Simulation summary

r²SCAN+SOC predicts that the (101) surface plane of Tl<sub>2</sub>Pd [I4/mcm] (4.4 Å film) has a density of states within about 0.2 eV of the Fermi energy of 0.366 states/eV per atom.

BEEF-vdW gives the (100) surface plane of RhV [Cmmm] (11.5 Å film) (remark: doubtful: it includes the strain energy of another functional's geometry) an E<sub>surf</sub> of 2.80 J m-2.

HSE06 predicts that the (010) surface plane of ordered Si<sub>0.5</sub>Sn<sub>0.5</sub> [Pnnm] (12.7 Å film, hydrogen-capped) has a z<sub>max</sub> − z<sub>min</sub> of the non-H nuclei in the slab of 10.60 Å and a shortest distance between non-H atoms of 2.341 Å.

r2SCAN predicts that Cd substituting for Mo in MoP [P3m1] (1 in 18) has a density of states within about 0.4 eV of the Fermi energy of 0.367 states/eV per atom.

r²SCAN+rVV10 predicts that an In-on-Pb substitution (site 2 of 2) in Pb<sub>2</sub>TlLiO<sub>6</sub> [R3] (1 in 8) has a total spin moment m<sub>s</sub> of the cell of 1 μB and a max. atomic spin moment m<sub>s</sub> of 0.166 μB.

LDA predicts that Ga substituting for Ni in Ni [Fm-3m] (1 in 27) has a substitution energy E<sub>sub</sub> of -1.23 eV.

HSEsol predicts that the (101) surface plane of Ni<sub>2</sub>Zr<sub>2</sub>Sb [P4/mbm] (9.6 Å film) has a calculated bandgap of 0.00 eV.

rMS-RPBEl gives the (11-20) surface plane of Y<sub>3</sub>C [R-3m] (7.1 Å film) a density of states within about 0.2 eV of the Fermi energy of 0.930 states/eV per atom.

r2SCAN predicts that neutral interstitial P in Rh<sub>3</sub>YP [I4mm] (25-atom cell, from the pure elements) has a formation enthalpy of 0.40 eV.

PBEsol predicts that the (100) surface plane of SnCu<sub>5</sub> [Cmmm] (3.8 Å film) has a density of states within about 0.2 eV of the Fermi energy of 0.336 states/eV per atom.

LDA predicts that AgMgCa<sub>4</sub> [P4/mmm] has a density of states within about 0.4 eV of the Fermi energy of 0.903 states/eV per atom.

BEEF-vdW gives Pd<sub>9</sub>VTa<sub>2</sub> [P4/mmm] (remark: not the ground state) a density of states within about 0.4 eV of the Fermi energy of 0.882 states/eV per atom, a spin polarization near the Fermi level of 49.96 % and a max. atomic spin moment m<sub>s</sub> of 2.343 μB.

rigid-ion Morse (force field) gives the (010) surface plane of Mg<sub>2</sub>GeO<sub>4</sub> [Pbam] (4.5 Å film) an E<sub>surf</sub> of 1.66 J m-2.

vdW-DF3-opt1 gives PtTaSi [Pnma] a volume of 15.1 Å³ per atom.

HSE06 predicts that the (11-20) surface plane of Mn<sub>2</sub>PbCl<sub>6</sub> [P-31m] (12.9 Å film) (remark: doubtful: the result may have an error that comes from the set-up or the analysis) has a max. atomic spin moment m<sub>s</sub> of 4.609 μB.

r2SCAN gives a neutral Zr vacancy in ZrV4Ru5 [P4/mmm] (40-atom cell) a density of states within about 0.4 eV of the Fermi energy of 1.142 states/eV per atom.